DFT results

LDA run on Al1 Cu1 (R-3m, rhombohedral) finished: density of states within about 0.2 eV of the Fermi level = 0.326 states/eV per atom, mean Fermi velocity = 9.762 10⁵ m/s
LDA run on Mo3 S8 V1 (P-6m2, hexagonal), bromine replacing sulfur (Br_S) (site 2 of 4), 12.5% Br (remark: doubtful) finished: density of states within about 0.4 eV of the Fermi level = 0.103 states/eV per atom
PBE run on Al1 As3 Ga2 (P3m1, trigonal), neutral gallium-on-arsenic antisite (GaAs) (next to 1 Al and 3 Ga), 54-atom cell, from the pure elements finished: defect formation energy = 2.2 eV
PBE+D3 run on O8 Si3 Sn1 (P2, monoclinic) (remark: doubtful: it includes the strain energy of another functional's geometry) finished: energy of formation = -2.2 eV per atom
PBE run on hexagonal close-packed K(0001) surface, 3.9 Å film (remark: doubtful) finished: mean distance to the nearest neighbour = 4.675 Å, shortest distance between two atoms = 4.675 Å
PBEsol run on TaMnB4 (R3m), neutral Ta-on-Mn antisite, under +1% of biaxial strain in the (0001) plane, 24-atom cell finished: density of states within about 0.4 eV of the Fermi level = 0.337 states/eV per atom, spin polarisation near the Fermi level = 18.87 %, net spin moment of the cell = 3.411 μB, largest spin moment on one atom = 1.195 μB
SevenNet-0 (machine-learned potential) run on Pb4 Se5 Sn1 (R-3m, rhombohedral), iodine replacing selenium (ISe) (site 2 of 3), 1 in 20 finished: substitution energy = 0.0 eV
rev-vdW-DF2 run on Mo2STe3 (P-3m1), Nb substituting for Mo (next to 6 Te), 1 in 12 (remark: doubtful) finished: substitution energy = -0.5 eV
LDA run on ScSbSTe2 (R3m), sheet, 3 layers finished: density of states at the Fermi level = 0.225 states/eV per atom
PW91 run on Ga2 S1 Se1, two-dimensional crystal (remark: doubtful) finished: ionization potential = 5.9 eV
PBE run on Ge3Si (P63mc) finished: volume = 23 Å³ per atom
PBEsol run on B2 Rh6 Sn5 (P-62m, hexagonal) finished: density of states within about 0.4 eV of the Fermi level = 0.309 states/eV per atom